Simulation summary

SCAN gives CdSe (cadmium selenide) (Fm$\bar{3}$m, cubic) (remark: doubtful) a density of states within about 0.2 eV of the Fermi energy of 0.082 states/eV per atom.
DFT (PBEsol) predicts that Mg$_{2}$Co$_{3}$O$_{5}$ (magnesium cobalt oxide) (Imm2, orthorhombic) has a magnetic moment of 0.9 μB per atom.
DFT (LDA) predicts that Sb (Pm$\bar{3}$m, cubic) (6 GPa) (remark: doubtful) has a density of states within about 0.2 eV of the Fermi energy of 0.426 states/eV per atom.
DFT (PBEsol) gives BaLaCo$_{2}$O$_{6}$ (barium lanthanum cobalt oxide) (P4/mmm, tetragonal) (biaxially strained by -1% in the (001) plane) (remark: doubtful) a largest single-site spin moment (m$_{max}$) of 1.700 Bohr magnetons.
DFT (r2SCAN) predicts that NiMn$_{2}$NbO$_{8}$ (nickel manganese niobium oxide) (C2/c, monoclinic) has a magnetic moment of 0.6 μB per atom.
DFT (PBEsol) gives K2CdZnAs2 (P-6m2) a crystallographic density D$_{x}$ of 4.046 g/cm^3, a mean nearest-neighbour distance of 2.861 angstrom, a lattice parameter a of 4.368 angstrom, a lattice parameter c of 10.08 angstrom and a mean Cd-site bond distance (CN = 3) of 2.522 angstrom.
DFT (PBE) predicts that BaSr$_{2}$Ru$_{3}$O$_{9}$ (barium strontium ruthenium oxide) (P4/mmm, tetragonal) (remark: doubtful) has a density of states within about 0.4 eV of the Fermi energy of 0.519 states/eV per atom and a largest single-site spin moment (m$_{max}$) of 1.392 Bohr magnetons.
DFT (PBEsol) gives Sc$_{5}$InN$_{6}$ (scandium indium nitride) (P4/mmm, tetragonal) a lattice parameter a of 3.181 angstrom, a lattice parameter c of 13.57 angstrom, a crystallographic density D$_{x}$ of 5.124 g/cm^3 and a mean nearest-neighbour distance of 2.224 angstrom.